Calculated properties

1. wurtzite magnesium telluride (P6_3mc), ε_biax = -2.4% in the (0001) plane: GGA-PBEsol a-axis lattice constant 4.453 Å, c 7.577 Å, mass density 3.878 g/cc, mean nearest-neighbour distance 2.760 Å, shortest bond length from Mg to its first coordination sphere 2.760 Å, d_max from Mg to its first coordination shell 2.784 Å [lab value: unstrained MgTe (wurtzite, P63mc): a = 4.52, c = 7.33 Å, density = 3.85 g/cm³]
2. potassium tin phosphide (KSnP) (P6_3mc): LDA+SOC average electron effective mass 0.13 m_e
3. magnesium copper oxide (Mg3CuO4) (Pm-3m): DFT-LDA mean atomic volume 9 A^3/atom
4. Mn-Fe-Co-Ni compound MnFe2Co4Ni5 (Pmmm): GGA-PBEsol d_max from Fe to its first coordination shell 2.471 Å